Calculated properties

Crystal; Symmetry; Case; Functional; Remark; Result; expt.
TiZnSn; P63/mmc, #194; -; HSE12s; -; calculated band gap 0.00 eV; -
ScIn3C3; P63/mmc, #194; on the lattice of ScGa3C3; PET-OMat-S (machine-learned potential); without LO-TO splitting; top optical phonon 833 cm-1; -
Hf2TaC2N; Imm2; -; PET-MAD-S 1.6 (machine-learned potential); -; "shear modulus (Hill average) 152.6 GPa; Young's modulus (Hill average) 370.1 GPa; Poisson's ratio (Hill average) 0.213; longitudinal speed of sound in a polycrystal 5.558 km/s; transverse speed of sound in a polycrystal 3.356 km/s; elastic Debye temperature 485.6 K"; -
In3Al3P5Sb; P3m1, #156; -; HSE; doubtful; calculated band gap 0.21 eV; -
B20 CoSi; P213; -; N12; -; energy of formation -0.87 eV/atom; formation enthalpy -100 kJ/mol (298 K)
ZrSn3S5Te3; P3m1, #156; at 1 GPa; r2SCAN+D3(BJ); -; density of states within about 0.4 eV of the Fermi level 0.216 states/eV per atom; -
Ru4Ni5; I4/mmm, #139; -; HSE; -; volume 11.8 Å³/atom; -
In3AlP2Sb2; Cm, #8; -; SevenNet-0 (machine-learned potential); -; lowest optical phonon at the zone centre (negative if imaginary) 33.06 cm⁻¹; -
Sr3ZrTi2O9; P-3m1, #164; -; rigid-ion Morse (force field); -; "shear modulus (Hill average) 92.40 GPa; Young's modulus (Hill average) 234.7 GPa; elastic constant C11 297.7 GPa; elastic constant C12 110.1 GPa; elastic constant C13 102.4 GPa; elastic constant C33 307.3 GPa"; -
CdHgSSe; P3m1, #156; -; r²SCAN; -; volume 27.5 Å³/atom; -
C6H2I2N2O; P212121, #19; -; TASK; -; hole mass (harmonic mean over directions) 2.382 m_e; -
Cs3Ag2I; P4/mmm, #123; -; MACE-MPA-0+D3(BJ) (machine-learned potential); -; volume 43.7 Å³/atom; -
potassium hexafluoroaluminate; R-3, #148; -; DFT-LDA; -; volume 14.4 Å³/atom; -
BaCu3Si; P4/nmm, #129; -; r2SCAN+rVV10; -; energy of formation -0.13 eV/atom; -
calcium fluoride; P63/mmc, #194; at 4 GPa; DD-RSH-CAM; -; calculated smallest direct gap 11.95 eV; CaF2 (fluorite, Fm-3m) at ambient pressure: smallest direct gap 11.7 eV (single crystal, Γ15-Γ1 interband transition, above exciton peak, reflection spectra)
SnGeO2; Pc, #7; -; mBJ; -; calculated band gap 2.23 eV; -